DFT results

compound  space group  theory  remark  top optical phonon [cm-1]
Os1 Sb1 V1  F-43m, #216  PET-OMat-S (machine-learned potential)  without LO-TO splitting  196
CsSrP  P4/nmm  LDA  without LO-TO splitting  209